Calculated properties

We ran r2SCAN on Na<sub>3</sub>SbAs<sub>2</sub>Cl<sub>2</sub> (#42) and found that its N(E) within ~0.2 eV of E<sub>F</sub> is 0.322 states/eV per atom.
When BiNbLi<sub>2</sub>O<sub>6</sub> (#146) (+1% isotropic strain within the (0001) plane) is calculated with PBEsol, the elastic strain energy is 0.863 meV per atom and the average in-plane stress (tensile positive) is 1.605 GPa.